DFT results

Ia-3 Dy2O3(110) on Pm-3m SrTiO3(110) | r2SCAN+rVV10 | interface separation energy 1.37 J m⁻² | shortest nearest-neighbor distance across the interface 2.17 angstrom | potential step due to the interface dipole -0.556 eV